Calculated properties

## α-As2Te3 (C2/m), Ba on As's site, on the 4i site with 3 Te neighbours at a mean 2.67 Å
hybrid DFT (HSE06) results
nearest-neighbor Ba-Te distance (charge state +1): 3.34 angstrom
off-center displacement of Ba (charge state +1): 0.65 angstrom
nearest-neighbor Ba-As distance (charge state -1): 3.30 angstrom
off-center displacement of Ba (charge state -1): 0.89 angstrom